compound & system & method & remark & minimum Sn–S distance for 5-fold coordinated Sn [angstrom] & largest Sn–S interatomic distance for Sn with 5 neighbours [angstrom] & minimum Sn–Se distance for 5-fold coordinated Sn [angstrom] & largest Sn–Se interatomic distance for Sn with 5 neighbours [angstrom] \\
\hline
Janus monolayer Sn$_{2}$SSe of SnS type with Sn–S in the top sublayer and Sn–Se in the bottom sublayer & relaxed from a polar start & r2SCAN+rVV10 & not checked against measurements & 2.57 & 3.43 & 2.69 & 3.28 \\